DFT results

Q: What does r2SCAN give for ZrO2 in the tetragonal P42/nmc structure with Sm replacing 12.5% of the cations, charge-balanced by vacancies on 3.12% of the O sites (stress-free, one quasi-random Zr28Sm4O62 cell) (remark: the same calculation in r2SCAN+rVV10 missed its lab check; a more distorted form of the stress-free polar phase is lower)?
A: The energy relative to the polar Pca21 phase is -46.8 meV per formula unit.

Task: estimate the r2SCAN result for non-polar orthorhombic (Pbcn) ZrO2 with Sn on 18.8% of the cation sites (stress-free, one quasi-random Zr26Sn6O64 cell) (remark: not checked against measurements).
Answer: energy relative to the polar Pca21 phase 0.6 meV per formula unit